Computed values

amorphous InGaZnO4, Zn atom (bonded to 4 O; 3.66 Å from the defect) at an O vacancy (charge 0; the missing O was bonded to 3 In and 1 Ga; nearest metals In at 1.5 Å, In at 2.1 Å, Ga at 2.5 Å, In at 2.8 Å and Ga at 3.5 Å); HSE06 on r2SCAN geometries (remark: such values missed their lab check; a learned potential made the glass); ⁶⁷Zn quadrupolar coupling constant C_Q 17.7 MHz